Computed values

At the transition-state theory on optB88-vdW//r2SCAN+rVV10 level, the reaction O-H* + MoO2Cl2 → O-MoO2Cl* + HCl at a full inhibitor layer of pivalic acid (bound by tBuCOOH + OH* → C5H9O2* + H2O; 2.8 per nm²) on OH-terminated amorphous SiO2 (4.1 OH nm⁻²) (lateral cell area 1.45 nm², under 10 Pa of gas) (remark: not checked against measurements; one patch of a glass that a learned potential made; the slab has a lower form; with estimated vibrations) shows a Arrhenius activation energy of the reaction from the adsorbed state (400 °C) of 0.71 eV, a log10 of the rate constant of the reaction from the adsorbed state in s⁻¹ (400 °C) of 7.9, a log10 of the reverse rate constant in s⁻¹ (400 °C) of 11.2 and a log10 of the reaction probability per collision (400 °C) of -4.4.